Task: estimate the HSE06+D3(BJ) result for Br at the I position (BrI) (site 2 of 3) in ZrI2Cl [Amm2] (site fraction 1/16).
Answer: substitution energy E_sub -0.3 eV

Task: estimate the r²SCAN+SOC result for Al at the Ga position (Al_{Ga}) (next to 6 Ga, 3 Nb and 3 V) in Ga2VNb3C2 [P3m1] (site fraction 1/8) (remark: doubtful: it includes the strain energy of another functional's geometry).
Answer: substitution energy E_sub 0.1 eV

Q: What does DFT (LDA) give for Bi substituting for W in WAlO4 [C2/m] (1 in 8) (remark: doubtful: it includes the strain energy of another functional's geometry)?
A: The substitution energy E_sub is 6.3 eV.

Task: estimate the DFT-PBEsol result for O at the N position (ON) (site 3 of 3) in NbTaCN [P3m1] (site fraction 1/12).
Answer: substitution energy E_sub -1.0 eV

Task: estimate the DFT-r2SCAN result for La at the Ca position (LaCa) in Mg3CaBa2 [P4/mmm] (site fraction 1/4).
Answer: substitution energy E_sub -0.1 eV

Task: estimate the r²SCAN+SOC result for Si at the In position (SiIn) in Ga2InLa4 [R-3m] (site fraction 1/4).
Answer: substitution energy E_sub -0.1 eV

Q: What does DFT (LDA) give for O substituting for F (site 1 of 2) in Ba2CdSe2F2 [P-4m2] (1 in 8) (remark: doubtful: it includes the strain energy of another functional's geometry)?
A: The substitution energy E_sub is 3.2 eV.

Task: estimate the DFT-HSE06 result for Si at the Al position (SiAl) in AlIn3AsSb3 [Amm2] (site fraction 1/4).
Answer: substitution energy E_sub 1.8 eV

Q: What does MACE-MPA-0 (machine-learned potential) give for Pt substituting for Ni in HfNiSi2 [P4/nmm] (1 in 8)?
A: The substitution energy E_sub is -0.1 eV.

Task: estimate the DFT-r2SCAN result for Ga at the In position (GaIn) (site 1 of 3) in In2S3 (indium(III) sulfide) [I4_1/amd] (site fraction 1/16).
Answer: substitution energy E_sub 0.3 eV

Q: What does DFT-PBEsol give for Ag at the Cu position (AgCu) in Cu2Pd3W [P4/mmm] (site fraction 1/8)?
A: The substitution energy E_sub is 0.4 eV.

Task: estimate the SevenNet-l3i5+D3(BJ) (machine-learned potential) result for Te substituting for Ta in GdTaO4 [P2/c] (1 in 4).
Answer: substitution energy E_sub 7.0 eV